- ZrIn2Ga [P4/mmm], Nb substituting for Zr, 1 in 8: DFT-r2SCAN lattice parameter along the a axis 4.163 Å, cell parameter along the c axis 4.739 Å, mean distance between the dopant and its 12 nearest neighbours 3.050 Å, relative change in volume per atom -0.791 %
- Nb5Se4 [I4/m], Br substituting for Se, 1 out of 12: DFT-r2SCAN substitutional energy 1.56 eV
- PtPb2 [I4/mcm], As substituting for Pb, 1 in 16: SevenNet-l3i5 (machine-learned potential) substitutional energy 0.29 eV
- ZrNbMn2 [Fm-3m], (110) surface, 4.4 Å film: DFT-r2SCAN average nearest-neighbor distance 2.592 Å, separation of the film's two opposite outermost atomic planes 3.031 Å, shortest interatomic distance 2.531 Å
- NbMo15 [Pm-3m], neutral Mo vacancy (site 4 of 4), 32-atom cell: r2SCAN+D3(BJ)-ATM density of states within about 0.4 eV of the Fermi energy 0.564 states/eV per atom
- TaAs2 [I4/mmm]: optB88-vdW theoretical band gap 0.00 eV
- Ga3N2P [Imm2], (100) slab, 10.2 Å thin film: DFT-r2SCAN ionization energy 5.64 eV
- selenium(VI) oxide [R-3c]: mBJ directional harmonic mean hole mass ⟨1/mh*⟩⁻¹ 0.991 m_0
- Li4TaNbV2S8 [Imm2]: DFT-r2SCAN E_mix (ref. Li2NbVS4 and Li2TaVS4, both P-6m2) -0.754 meV atom⁻¹
- Zr3TaCr8 [Cm], Y substituting for Zr (next to 12 Cr, 3 Ta and 1 Zr), 1 out of 9: MS-B86bl (remark: doubtful: it includes the strain energy of another functional's geometry) substitutional energy 1.82 eV
- RbKNaSb [F-43m]: WC directional harmonic mean hole mass ⟨1/mh*⟩⁻¹ 0.256 m_0, G_VRH 9.12 GPa, VRH-averaged elastic modulus E 23.02 GPa, elastic stiffness c11 25.85 GPa, elastic stiffness c12 11.27 GPa
- ScV2AlO6 [R3], Zn substituting for Al, 1 out of 4: DFT-r2SCAN (remark: doubtful: the run may have ended in a false, metastable or unconverged electronic or spin state) density of states within about 0.4 eV of the Fermi energy 0.309 states/eV per atom, largest local magnetic moment (spin contribution) 1.668 μB
- YZnSbO [P4/nmm], (100) slab, 4.0 Å thin film: DFT-HSE06 EA 2.75 eV
- Hf3Rh2PdAl3 [P-62m], (10-10) slab, 18.5 Å thin film: BEEF-vdW work function Φ 4.25 eV
- YIrGe [Pnma], (010) slab, 8.5 Å thin film: rev-vdW-DF2 (remark: doubtful: it includes the strain energy of another functional's geometry) surface formation energy 1.67 J m⁻²
- L12 Pt3Ag [Pm-3m], Li substituting for Pt, 16.7% Li: DFT-r2SCAN lattice parameter along the a axis 3.942 Å, mean distance between the dopant and its 12 nearest neighbours 2.788 Å, relative change in volume per atom -1.906 %
- Na3FeSiCO7 [P21/m]: DFT-HSE06 (remark: not the ground state) net magnetic moment μ 0.38 μB/atom
- Mo3VSe3Te5 [P3m1], neutral vanadium on the Se site (site 1 of 3), 36-atom simulation cell: rVV10 (remark: doubtful) density of states within about 0.4 eV of the Fermi energy 0.292 states/eV per atom, spin polarization near EF -4.93 %, M_tot per cell 1.601 μB, largest local magnetic moment (spin contribution) 0.808 μB
- LaSAt [R-3m], Cl substituting for S, 1 out of 8: rVV10 theoretical largest energy gap near the Fermi level 2.079 eV, theoretical HOMO-LUMO gap 0.074 eV
- PdCuIn4 [I422], (100) surface, 6.6 Å film: EV93 (remark: doubtful) density of states within about 0.2 eV of the Fermi energy 0.444 states/eV per atom
- Rh5Ni [P4/mmm], (110) surface, 7.5 Å film: DFT-HSE06 work function Φ 5.18 eV
- orthorhombic lanthanum titanium trioxide [Pnma], (100) slab, 11.2 Å thin film: DFT-PBEsol density of states within about 0.2 eV of the Fermi energy 0.470 states/eV per atom
- HfTiMo2W2O18 [I4mm]: DFT-r2SCAN (remark: doubtful: the cells may be in different spin or electronic states, so their differences needn't come from the stated change) lattice parameter along the a axis 5.362 Å, cell parameter along the c axis 24.38 Å
- In2Ga2BAs5 [I-4m2], (100) slab, 7.9 Å thin film: DFT-r2SCAN ionization energy 4.70 eV